MgSc3Pt2 (#123) | WC | density of states within about 0.2 eV of the Fermi energy 0.754 states/eV per atom
Ag2CuVTe4 (#111) | WC (remark: doubtful: it includes the strain energy of another functional's geometry) | formation energy -0.14 eV/atom
ScBa2TaO6 (#38) | LDA (remark: doubtful) | harmonic average of the effective mass of holes over crystal directions 1.611 mₑ
In5AlAs3Sb3 (P3m1) | r2SCAN | frequency of the lowest Γ-point optical mode (negative values denote imaginary frequencies) 25.67 cm^-1